TS3 for Ta–O bond cleavage in TaO(OH)2-OTaO(OH)2 (Ta2O5 cluster model) by aqueous HF2⁻ (6 further explicit waters, etchant at 1 mol/L, a path on which the metal first binds the new group; at this point: H transfer) was studied in ωB97M-V/SMD//B3LYP-D4, where its Wiberg bond index of the Ta–O bond to the leaving group equals 0.62, its net atomic charge of the tantalum centre from intrinsic atomic orbitals equals 2.05 e and its IAO charge q(O) of the leaving atom equals -0.85 e.